First-principles data

Crystal  Symmetry  Case  Functional  Remark  Result
Ni2CuIn5  Imm2  at 12 GPa  DFT (PBEsol)  -  theoretical band gap E_g 0.0 eV
Pt2ZrSe5Te  Cm  -  BEEF-vdW  doubtful: it includes the strain energy of another functional's geometry  enthalpy of formation -0.6 eV atom⁻¹
Cu2YO4  I41/a  under biaxial strain of -1.5% in the (001) plane  SevenNet-0 (machine-learned potential)  -  ΔE vs. the undeformed cell 3.931 meV atom⁻¹; mean in-plane normal stress in the tension-positive convention -3.851 GPa
orthorhombic perovskite ScYO3  -  -3% uniaxial deformation along [001], cell otherwise fixed  evGW0@r2SCAN  -  onset of the high-absorption region (α ≥ 10/μm) 7.595 eV; power reflection coefficient at 589 nm 10.35 %; refractive index at 589 nm 1.949; k (589 nm) 0.000; refractive index at 193 nm 2.290; k (193 nm) 0.000
Ag2Se3  Immm  -  AM05  -  V/N 22 Å3/atom
SnZnGePAs  P1  under biaxial strain of +2% in the (001) plane  DFT (r2SCAN)  -  a 4.029 Å; cell length b 4.906 Å; c lattice constant 6.227 Å; ρ 5.324 g/cm^3; mean nearest-neighbour (NN) spacing 2.465 Å; shortest Sn nearest-neighbour distance 2.587 Å
MnN  I4/mmm  +2% biaxial (001) strain at constant perpendicular cell length  DFT (r2SCAN)  -  magnetic moment 0.0 μB/atom
Pt6CoMn  P4mm  -  hybrid DFT (HSE06)  -  theoretical band gap E_g 0.0 eV
C3H5ClN2Se  P21/c  -  rVV10  -  Hill shear modulus 2.85 GPa; E_Hill 7.90 GPa; Poisson's ratio (Voigt–Reuss–Hill average) 0.386
Cu5Ni3  P4mm  -  rSCAN  doubtful: it includes the strain energy of another functional's geometry  enthalpy of formation 0.0 eV atom⁻¹
Cd4FeHf  F-43m  -  SevenNet-l3i5 (machine-learned potential)  not the ground state  enthalpy of formation 0.4 eV atom⁻¹
SbTeO  I4/mmm  -  DFT (r2SCAN)  doubtful  enthalpy of formation -0.5 eV atom⁻¹
C5H8N4O4  Cc  -  rVV10  -  directionally averaged hole effective mass (harmonic mean) 3.258 m_0
GdCdAsO  P4/nmm  -  hybrid DFT (HSE06)  -  magnetic moment 1.8 μB/atom
V2NbCo3  P4/mmm  -  hybrid DFT (HSE06)  doubtful: it relaxed to a cell whose proportions differ from the given one's by over 8%  aggregate shear-wave velocity V_S 3.594 km s⁻¹; Debye temperature from elastic constants 503.6 K
Rh8Nb  I4/mmm  -  PET-OMat-S (machine-learned potential)  without LO-TO splitting  highest Γ-point phonon frequency 217 cm-1
TiOF  P41212  constrained to the VOF lattice  DFT (PBEsol)  -  magnetic moment 0.3 μB/atom
CuGePS  R3m  -  rMS-RPBEl  doubtful: the gap is so narrow that the bands may be crossed or inverted  theoretical band gap E_g 0.0 eV
alpha-nitrogen (N)  -  -3.6% uniaxial deformation along [110], cell otherwise fixed  r2SCAN+D3(BJ)  -  ΔE vs. the undeformed cell 2.722 meV atom⁻¹; longitudinal stress in uniaxial tension (+) or compression (−) -0.254 GPa
PtFe3Zr8  C222  -  DFT-LDA  -  D(E) averaged from about 0.4 eV below to about 0.4 eV above E_F 1.108 states/eV per atom
dry ice (CO2)  -  under 4 GPa  DFT (PBEsol)  doubtful  directionally averaged hole effective mass (harmonic mean) 3.474 m_0
HgRb2Cs2Sb2  R-3m  -  DFT (PBEsol)  -  ρ 4.125 g/cm^3; mean nearest-neighbour (NN) spacing 3.307 Å; a 6.268 Å; c lattice constant 31.27 Å; average Rb-site bond length (12 nearest neighbors) 4.198 Å
ordered Mg0.5Zn1.5RhSi  P3m1  -  PET-OMat-S (machine-learned potential)  without LO-TO splitting  highest Γ-point phonon frequency 356 cm-1
CsH5P2O8  P-1  -  PBEsol0  -  theoretical band gap E_g 8.3 eV